Q: What does PET-OMat-S (machine-learned potential) give for ordered NaBiS1.5Se0.5 in Imm2, orthorhombic (remark: without LO-TO splitting)?
A: The highest Γ-point phonon frequency is 217 1/cm.

Task: estimate the GGA-PBEsol result for ordered Si0.5Ge0.5 in P63/mmc, hexagonal (ε_[11-20] = -1.2%, uniaxial).
Answer: calculated band gap 0.18 eV
Experimentally, Si0.5Ge0.5 (alloy, amorphous) has an optical gap of 1.43 eV (film, hydrogenated a-Si,Ge:H, about 50 at.% Ge, magnetron sputtered, Tauc plot).

Task: estimate the LDA result for ZrMoCSi in R3m, rhombohedral (remark: doubtful: it includes the strain energy of another functional's geometry).
Answer: enthalpy of formation -0.44 eV/atom

Task: estimate the PET-OMat-S (machine-learned potential) result for Li2Cd2NAs in R3m, rhombohedral.
Answer: c11 43.11 GPa, c12 89.25 GPa, c13 35.37 GPa, c33 119.7 GPa and c44 30.43 GPa

Q: What does SevenNet-l3i5 (machine-learned potential) give for Ag3Zn in Pm-3m?
A: The volume is 17.2 Å³ per atom.

Q: What does PET-OMAD-S+D3(BJ) (machine-learned potential) give for ordered Cs0.5Na0.5F in R-3m, rhombohedral (+1% (0001) biaxial strain)?
A: The energy relative to the unstrained structure is 0.714 meV/atom and the avg. in-plane stress (+ = tension) is 0.604 GPa.

Task: estimate the r2SCAN+D3(BJ) result for simple cubic Bi in Pm-3m, cubic (remark: doubtful).
Answer: Fermi velocity averaged over the Fermi surface 17.32 10⁵ m/s

Task: estimate the r²SCAN result for HfNb3Mo2C3 in P3m1, trigonal.
Answer: enthalpy of formation -0.50 eV/atom

Q: What does GW (G₀W₀@PBE) give for GeSi2 in P3m1, trigonal (ε_[0001] = +1%, uniaxial)?
A: The calculated band gap is 0.96 eV.

Task: estimate the GGA-PBE result for LiNi2InF8 in I422, tetragonal.
Answer: enthalpy of formation -2.09 eV/atom

Task: estimate the HSE03 result for LaOBiSe2 in P4/nmm, tetragonal (using the LaOBiS2 cell parameters).
Answer: calculated direct gap Eg,dir 0.636 eV

Q: What does GGA-PBE give for Pd3AgAuIn in P3m1, trigonal?
A: The mean density of states in a window of roughly ±0.2 eV centred on EF is 0.370 states/eV per atom.

Q: What does GGA-PBE give for ordered Ge2.5Si0.5N4 in F-43m, cubic (-3% (001) biaxial strain)?
A: The volume is 9.6 Å³ per atom.

Task: estimate the LDA result for WMoSe2Te2 in P3m1 (at 0.5 GPa).
Answer: hole eff. mass (directional harmonic avg.) 1.026 mₑ

Task: estimate the SCAN result for TiAl in Pmmm, orthorhombic (P4/mmm ordering).
Answer: mean density of states in a window of roughly ±0.4 eV centred on EF 0.797 states/eV per atom

Q: What does vdW-DF-C09 give for Zn2SeTe in P3m1?
A: The lowest Γ-point phonon frequency excluding acoustic modes (imaginary reported as negative) is 45.65 1/cm.